First-principles data

Q: What does r2SCAN+rVV10 give for Sc₄SnTe₄ (C2/m, No. 12)?
A: The crystallographic density Dx is 5.37 g/cm3, the E_compound − E_competing phases is 24 meV/atom, the cohesive energy of the solid is 4.64 eV atom⁻¹ and the DOS at EF is 0.13 per eV per atom.

Task: estimate the r2SCAN-L result for CoNi₃Si₄ (P2₁/m, No. 11).
Answer: crystallographic density Dx 6.01 g/cm3 and DOS at EF 0.28 per eV per atom